DFT results

With r²SCAN, we obtain for a (100)-oriented surface of tetragonal SrIrIn5 [P4/mmm, no. 123] (top layer SrIrIn2, then 3 In) a WF of 3.40 eV.
With r²SCAN, we obtain for a (100)-oriented surface of cubic CoIrP [F-43m, no. 216] (top layer CoIr, then P) a WF of 4.96 eV.
With r²SCAN, we obtain for the (001) surface of UPb [I41/amd] (ending in UPb over UPb) a WF of 3.34 eV.
Calculations on a (11-20)-oriented surface of hexagonal Y3NiAl3Ge2 [P-62m, no. 189] (top layer 2 Al, then NiGe2) with r²SCAN yield a WF of 4.22 eV.
With r²SCAN, we obtain for the (110) surface of CoPd2Se2 [Ibam] (ending in half a plane of Se over 2 Pd) a WF of 4.78 eV.
With r²SCAN, we obtain for a (001)-oriented surface of tetragonal Ti4VRh3 [I4/mmm, no. 139] (top layer 2 Ti, then VRh) a WF of 3.66 eV.
With r²SCAN, we obtain for the (210) surface of BaBiO3 [Pm-3m] (ending in BiO (out of BiO2) over BaO) a WF of 3.10 eV.
With r²SCAN+rVV10, we obtain for a (001)-oriented surface of tetragonal AgCuZnSnTe4 [I-4, no. 82] (top layer half a layer of Te, then AgCu) a WF of 5.12 eV.
With r²SCAN, we obtain for the (001) surface of Ti3TaO8 [P2] (ending in 2 O over Ta) a WF of 4.08 eV.
Calculations on a (111)-oriented surface of cubic TiFeCoGa [F-43m, no. 216] (top layer Fe, then Ga) with r²SCAN yield a WF of 4.10 eV.
Calculations on a (101)-oriented surface of tetragonal LaPt2In7 [I4/mmm, no. 139] (top layer half a layer of In, then In and In) with r²SCAN yield a WF of 4.22 eV.
Calculations on a (010)-oriented surface of monoclinic Ti4CN3 [P2/c, no. 13] (top layer Ti2N2, then Ti2CN) with r²SCAN yield a WF of 2.93 eV.
With r²SCAN, we obtain for the (131) surface of Nb2B3 [Cmcm] (ending in B over B and Nb) a WF of 4.29 eV.
With r²SCAN+rVV10, we obtain for a (001)-oriented surface of monoclinic ordered La3PTe1.5S0.5 [C2/m, no. 12] (top layer half a layer of S, then La) a WF of 3.29 eV.
Calculations on the (10-11) surface of CaCu5-type LaCu5 [P6/mmm] (ending in half a plane of Cu over LaCu2) with r²SCAN yield a WF of 3.13 eV.
With r²SCAN, we obtain for a (10-11)-oriented surface of hexagonal Hf3Nb2Ga3 [P63/mcm, no. 193] (top layer half a layer of Hf, then Ga) a WF of 3.73 eV.